Compound & Space group & System & Functional & Electronic DOS in a window of about ±0.4 eV centered on the Fermi energy [states/eV per atom] \\
\hline
WSe3 & P21/m & - & r2SCAN+rVV10 & 0.352 \\
kotulskite (PdTe) & P63/mmc & Ir substituting for Pd, 1 in 16 & r2SCAN+SOC & 0.509 \\